{"formula": "tetragonal Sn2IrBaGe", "sg": "I4mm, No. 107", "xc": "r2SCAN meta-GGA", "field gradient Vzz (Ba) [×10²¹ V/m²]": 3.34, "field gradient's asymmetry (Ba)": 0.00, "quadrupole coupling size (Ba) [MHz]": 19.1, "highest NQR line (Ba) [MHz]": 9.53, "field gradient Vzz (Sn) [×10²¹ V/m²]": 30.0, "field gradient's asymmetry (Sn)": 0.12}
{"formula": "BaPtSn", "sg": "C2/m", "xc": "r2SCAN meta-GGA", "reflectance (450 nm) [%]": 37, "reflectance (550 nm) [%]": 43, "reflectance (633 nm) [%]": 47, "reflectance (650 nm) [%]": 47}
{"formula": "orthorhombic Al4FeHf", "sg": "Pmma, No. 51", "xc": "r2SCAN meta-GGA", "states at the Fermi level per eV per atom of its element (Hf 5d)": 0.76, "states at the Fermi level per eV per atom of its element (Fe 3d)": 0.62, "states at the Fermi level per eV per atom of its element (Al 3p)": 0.12}
{"formula": "orthorhombic AlLa2Se", "sg": "Cmcm, No. 63", "xc": "r2SCAN+rVV10", "nearest neighbours (Al–Al) [Å]": 2.71, "nearest neighbours (La–Se) [Å]": 3.01}
{"formula": "MgTi4S8", "sg": "R-3m", "xc": "r2SCAN meta-GGA", "remark": "metallic, and in good metals electrons carry most of the heat", "bulk over shear modulus": 1.38, "longitudinal sound speed [km/s]": 5.71, "transverse sound speed [km/s]": 3.46, "mean sound speed [km/s]": 3.83, "Debye temperature [K]": 425, "minimum lattice thermal conductivity [W/(m K)]": 0.98}
{"formula": "La3Rh2Sn7", "sg": "Cmmm", "xc": "r2SCAN meta-GGA", "nearest neighbours (Rh–Sn) [Å]": 2.58, "nearest neighbours (La–Sn) [Å]": 3.30}
{"formula": "trigonal Y2N", "sg": "P-3m1, No. 164", "xc": "r2SCAN+rVV10", "bulk modulus [GPa]": 84}
{"formula": "orthorhombic Ba4OS3", "sg": "Pmm2, No. 25", "xc": "r2SCAN+rVV10", "density [g/cm³]": 4.55}
{"formula": "triclinic NaGdSe2O8", "sg": "P-1, No. 2", "xc": "r2SCAN meta-GGA", "electron effective mass [m_e]": 5.20}
{"formula": "tetragonal Co2Fe", "sg": "I4/mmm, No. 139", "xc": "r2SCAN meta-GGA", "reflectance (450 nm) [%]": 48, "reflectance (550 nm) [%]": 47, "reflectance (633 nm) [%]": 55, "reflectance (650 nm) [%]": 57}
{"formula": "TlSrTaS4", "sg": "P21/m", "xc": "r2SCAN+rVV10", "remark": "elastically unstable", "elastic constant (C11) [GPa]": 48.2, "elastic constant (C12) [GPa]": 13.4, "elastic constant (C13) [GPa]": 19.8, "elastic constant (C22) [GPa]": 45.7, "elastic constant (C23) [GPa]": 11.2, "elastic constant (C33) [GPa]": 39.3}
{"formula": "tetragonal NaP7", "sg": "I41/acd, No. 142", "xc": "r2SCAN meta-GGA", "electrons per atom (filled shells, P 3p)": 3.4, "band centre from the valence band top (filled shells, P 3p) [eV]": -3.65}